DFT results

Task: estimate the vdW-DF-C09 result for the (001) surface of Ni3In2Bi2 [C2/m] (5.1 Å film).
Answer: vacuum work function 4.1 eV

Task: estimate the PET-OMat-S (machine-learned potential) result for the FeNiB2(010) surface [No. 11] (slab thickness = 10.6 Å).
Answer: surface energy σ 2.8 J m-2

Q: What does DFT-PBEsol give for RuCoSi2 [No. 123]?
A: The bulk modulus K is 258 GPa.

Task: estimate the DFT-PBEsol result for the PtGe4(100) surface [No. 125] (slab thickness = 12.0 Å).
Answer: surface energy σ 1.0 J m-2

Task: estimate the DFT-PBE result for the anti-rutile Ti2N(100) surface (slab thickness = 12.4 Å).
Answer: vacuum work function 3.3 eV

Q: What does DFT-PBEsol give for a neutral vacancy on the Mg sublattice (V_Mg) in Mg2InGa3O8 [No. 166] (cell size N_atoms = 28)?
A: The mean outward displacement of first-shell atoms from the defect site is 0.121 Å and the maximum atomic displacement in the host lattice is 0.186 Å.

Task: estimate the DFT-PBEsol result for HfC [No. 71].
Answer: N(E) within ~0.4 eV of EF 0.148 states/eV per atom, isotropically averaged Drude plasma energy 3.528 eV and directionally averaged resistivity–mean free path product 27.17 10⁻¹⁶ Ω m²

Task: estimate the DFT (r2SCAN) result for the NaCl-type AgCl(110) surface (slab thickness = 15.4 Å).
Answer: theoretical minimum vertical band gap 1.527 eV
Measurements on bulk AgCl (Fm-3m) find a smallest direct gap of 5.15 eV (single crystal, direct transition at zone centre).

Task: estimate the DFT-PBEsol result for the CdZnS2(11-20) surface [No. 156] (slab thickness = 7.9 Å).
Answer: surface energy σ 0.4 J m-2

Q: What does DFT-PBE give for LiAgBa2F6 [No. 225] (remark: doubtful: the cell and its end members may not have kept one structure)?
A: The enthalpy of mixing ΔH_mix from the Pm-3m end members LiBaF3 and AgBaF3 is -21.39 meV per atom.

Q: What does DFT (LDA) give for the zincblende ZnTe(110) surface (slab thickness = 8.7 Å)?
A: The surface energy σ is 0.5 J m-2.
Experiment gives the (110) surface of ZnTe (F-43m) a surface energy of 0.56 J/m² ((110) face, fracture energy, fracture experiments).

Q: What does DFT (r2SCAN) give for the ZnSiN2(11-20) surface [No. 156] (slab thickness = 4.6 Å)?
A: The surface energy σ is 1.5 J m-2.

Q: What does SCAN give for SnPbSi4C2Ge4 [No. 8]?
A: The N(E) within ~0.4 eV of EF is 0.155 states/eV per atom.

Q: What does SevenNet-0 (machine-learned potential) give for C substituting for Ge in SnSiGe2 [P-4m2] (1 in 16)?
A: The substitutional energy is 1.9 eV.

Task: estimate the PET-MAD-S 1.6 (machine-learned potential) result for SnSi7 [No. 8].
Answer: frequency of the highest optical mode at Γ in the computed cell 489.8 1/cm and ΔE_mix vs. P63/mmc Si and P63/mmc Sn 81.71 meV per atom

Task: estimate the DFT-PBE result for a sheet of WMoO6 [Pm] (1 layer) (remark: doubtful).
Answer: IP 8.7 eV